{"formula": "Ge2Sb2S2Te3", "sg": "R3m", "xc": "rev-vdW-DF2", "electron band mass [m₀]": 0.23}
{"formula": "Sn2GeS3Se3", "sg": "P3m1", "xc": "HSE06+D3(BJ)", "electron band mass [m₀]": 0.41}
{"formula": "Sc2S2Te", "sg": "Immm", "xc": "r2SCAN meta-GGA", "electron band mass [m₀]": 0.72}
{"formula": "Ca2PtO4", "sg": "Imma", "xc": "r²SCAN+rVV10", "electron band mass [m₀]": 1.00}
{"formula": "LaLuNSeF", "sg": "C2/m", "xc": "DFT (PBEsol)", "remark": "doubtful", "electron band mass [m₀]": 0.51}
{"formula": "PtNaPO4", "sg": "I4/mcm", "xc": "r²SCAN+D3(BJ)-ATM", "remark": "doubtful", "electron band mass [m₀]": 1.90}
{"formula": "Sc3H2FBr3I3", "sg": "Cm", "xc": "r²SCAN+D3(BJ)", "remark": "doubtful", "electron band mass [m₀]": 2.07}
{"formula": "Be2K2PAs", "sg": "P-6m2", "xc": "N12", "electron band mass [m₀]": 0.44}
{"formula": "GeB2ZrS3O3", "sg": "P1", "xc": "DFT (PBEsol)", "electron band mass [m₀]": 1.66}
{"formula": "YAlOSe2", "sg": "P4/nmm", "xc": "r2SCAN meta-GGA", "remark": "doubtful", "electron band mass [m₀]": 0.94}
{"formula": "InScY2N4", "sg": "P4/mmm", "xc": "r2SCAN meta-GGA", "remark": "doubtful: the gap is so narrow that the bands may be inverted", "electron band mass [m₀]": 0.07}
{"formula": "ScLu3Se3O4", "sg": "Amm2", "xc": "DFT (PBEsol)", "remark": "doubtful: the k-mesh, or the interpolation on it, may be too coarse", "electron band mass [m₀]": 0.08}
{"formula": "SrBaI2Br2", "sg": "Pmn21", "xc": "rev-vdW-DF2", "electron band mass [m₀]": 0.52}
{"formula": "BiInCs2I6", "sg": "R-3", "xc": "DFT (PBEsol)", "electron band mass [m₀]": 0.11}
{"formula": "BiRuNb", "sg": "F-43m", "xc": "r2SCAN meta-GGA", "electron band mass [m₀]": 0.32}
{"formula": "NaK2RbBr4", "sg": "P2/m", "xc": "HSE06 hybrid DFT", "electron band mass [m₀]": 0.38}